{"formula": "K2TlNbO4", "sg": "I-42m, tetragonal", "xc": "SevenNet-l3i5 (machine-learned potential)", "lowest ω_opt(Γ) (< 0 if imaginary) [cm^-1]": -72.18}
{"formula": "AgAuIn2S4", "sg": "P2221", "xc": "PET-OMat-S+D3(BJ) (machine-learned potential)", "remark": "without LO-TO splitting", "top zone-centre optical mode [cm^-1]": 324}
{"formula": "ScTi2B6", "sg": "P6/mmm", "case": "on the lattice of ScV2B6", "xc": "DFT-HSE06", "c33 [GPa]": 576.4, "c44 [GPa]": 320.6, "VRH Poisson's ratio": 0.131, "longitudinal sound velocity vl (polycrystalline) [km s⁻¹]": 12.65, "vt (polycrystal) [km s⁻¹]": 8.242, "Debye temperature (elastic) [K]": 1330}
{"formula": "CdSn2ZnO4", "sg": "Imm2, orthorhombic", "xc": "AK13", "calculated lowest direct bandgap [eV]": 1.891}
{"formula": "Cs2Cu2HfSe4", "sg": "C2", "xc": "DFT (LDA)", "remark": "doubtful: it includes the strain energy of another functional's geometry", "ΔE relative to the C222 ordered structure (100% unlike pairs) [meV/atom]": 149.7}
{"formula": "Mg2SnTe3", "sg": "P-3m1, trigonal", "xc": "DFT-PBEsol", "bulk modulus [GPa]": 48}
{"formula": "NiAlCl6", "sg": "C2/m, monoclinic", "case": "+3% (100) biaxial strain", "xc": "rev-vdW-DF2", "calculated VBM–CBM gap [eV]": 0.00}
{"formula": "Y6Ir4AgAu", "sg": "I4/mmm, tetragonal", "xc": "DFT-r2SCAN", "DOS within ~0.4 eV of EF [states/eV per atom]": 0.544}